1. amorphous HfO2 with 6.7 OH per nm², reaction O-H* + ZrCp(NMe2)3 → O-Zr(C5H5)(NMe2)2* + HNMe2 (ZrCp(NMe2)3 = (cyclopentadienyl)tris(dimethylamido)zirconium) at a full inhibitor layer of butanethiol (bound by BuSH + OH* → C4H9S* + H2O; 3.3 per nm²), less one molecule per cell,, 1.19 nm² cell: optB88-vdW//r2SCAN+rVV10 (remark: not checked against measurements; one patch of a glass that a learned potential made) ΔE_rxn (separated reactants → adsorbed products) -1.62 eV